Formula & Space group & Case & Theory & Remark & Result \\
\hline
otherwise H-covered Si(001)-2×1, with its top layer of Ge & - & band of the scissor of BH2 bonded to two Ge (one mode per cell) at the reacting site after the step B2H6(g) → BH3* + BH3(g) (at the two atoms of one dimer (bare Ge and bare Ge)), 2.4 nm² cell & PBEsol & the product may have lower forms & band position (harmonic approximation) 1006 cm-1 \\
neutral Ge–Si bond hydrolysis in GeH(SiH$_{3}$)F–SiH$_{3}$ (SiGe cluster model) in water & - & 3 further explicit waters, in pure water, associative path & ωB97M-V/C-PCM//B3LYP-D4 & this method missed its lab check; the change with temperature is unreliable; ωB97M-V's barriers for Ge and SiGe are far above those from measured etch rates & common logarithm of the transition-state theory (TST) rate per bond per second in pure water at 80 °C -14.7; common logarithm of the transition-state theory (TST) rate per bond per second in pure water at 160 °C -11.0 \\
gas-phase dissociative ionization e⁻ + Me2O → OCH3 + CH3⁺ + 2 e⁻ & - & parent molecule: dimethyl ether & r2SCAN-D4//ωB97X-D3(BJ) & - & thermochemical threshold E$_{th}$(0 K) 13.29 eV \\
Pd2Si & P-62m & free-standing 0.45 nm diameter [0001] nanowire, 4 atoms per repeat, as Pd2Si2, 300 K, current along the wire & r²SCAN & not checked against measurements; partly reconstructed from the ideal cut; another spin state competes & ballistic conductance at E − E$_{F}$ = -0.2 eV 0.258 G₀; ballistic conductance at E − E$_{F}$ = -0.1 eV 0.0066 G₀; ballistic conductance at E − E$_{F}$ = +0.1 eV 0.0126 G₀; ballistic conductance at E − E$_{F}$ = +0.2 eV 0.463 G₀ \\
dissociative electron capture by gaseous RhI$_{2}$ to give RhI + I⁻ & - & - & B2GP-PLYP-D3(BJ)//ωB97X-D3(BJ) & not checked against measurements; a ground state's spin is unsure & thermochemical threshold E$_{th}$(0 K) -1.07 eV \\
YPdGe & No. 44 & r2SCAN structure, axes a < c < b & r2SCAN + Boltzmann transport with a constant mean free path & not checked against measurements & three-axis average of the transverse orbital MR at a field-mean free path product of 100 T nm 3.7 %; three-axis average of the transverse orbital MR at a field-mean free path product of 1000 T nm 93 %; relative resistivity change from orbital motion in a longitudinal magnetic field, averaged over three axes at Bℓ = 100 T nm 1.3 %; relative resistivity change from orbital motion in a longitudinal magnetic field, averaged over three axes at Bℓ = 1000 T nm 21 % \\
the sixth transition state in the aqueous cleavage of the Si-N bond of SiF2-NH in the ring SiF2NH(SiH2NH)2 (a cluster model of silicon nitride) by acid hydrolysis with H3O⁺ & - & 3 further explicit waters, etchant at 1 mol/L, associative path; at this point: 2 H transfers & B3LYP-D4/C-PCM & - & Si–N_LG distance (LG: leaving group) 2.014 Å; magnitude of the imaginary frequency ν‡ 478 cm-1 \\
porous organosilicate glass (SiCOH) with two methyl groups to three Si (modelled as Si27C18O45H54) & - & reaction Si-CH3 + H2 → Si-H + CH4 of one molecule with one Si-CH3 bond, mean over 3 typical bonds & r2SCAN on r2SCAN+rVV10 geometries & barely checked against measurements; the glass is a bond-switching model; probably about 0.2 eV too low, to judge by coupled cluster on molecules & ΔE‡ (relative to the separated gas molecule and glass) 3.03 eV; activation energy E$_{a}$ from the lowest-energy pre-reaction state at the bond 3.04 eV \\
aluminium (Al) & No. 225 & random substitution of aluminum by silicon, 12.0 per 100 lattice sites & PBEsol & - & r.m.s. atomic displacement √⟨u²⟩ relative to the lattice sites 0.04 Å; largest principal strain against the perfect crystal at equal volume (in any cell, uncertain by up to 2 points) 1.5 % \\
aqueous cleavage of the Sb-O bond of Sb(OH)2-OSb(OH)2 (a cluster model of the native oxide of a III-V compound of Sb) by acid hydrolysis with H3O⁺ & - & 3 further explicit waters, etchant at 1 mol/L, associative path & ωB97M-V/C-PCM//B3LYP-D4 & this method missed its lab check; probably too high, as the hydronium must stay beside the bond & Gibbs free energy of association of the separated reactants into the reactant complex at 25 °C 32.7 kJ mol⁻¹; Gibbs free energy at 25 °C of adduct intermediate Int1 referenced to the infinitely separated reactants 16.3 kJ mol⁻¹; ΔG of TS2 vs. separated reactants (H transfer, 25 °C) 33.5 kJ mol⁻¹; ΔG(IM2) relative to isolated reactants (adduct, T = 25 °C) 26.9 kJ mol⁻¹; free energy of the H-transfer transition state TS3 relative to the isolated reactants at 25 °C 21.0 kJ mol⁻¹; Gibbs free energy of the third intermediate (adduct) relative to the separated reactants at 25 °C 13.9 kJ mol⁻¹ \\
Ti-doped Σ11 (113)[1$\bar{1}$0] symmetric tilt grain boundary in bcc Mo & - & substituting for Mo 3.7 Å from the boundary plane, one solute atom per 0.99 nm² & r²SCAN & this method missed its lab check & E$_{seg}$ relative to a substitutional site in bulk Mo (negative if bound) 0.13 eV \\
N2H4 adsorbed on Ir(111) precovered with 13.6 F per nm² & - & 1.03 nm² cell & RPBE//rev-vdW-DF2 & the same calculation in rev-vdW-DF2 missed its lab check on clean surfaces & chemisorption or physisorption energy (negative if bound) -3.10 eV; adsorption energy difference from the bare surface (positive if weaker) -2.36 eV \\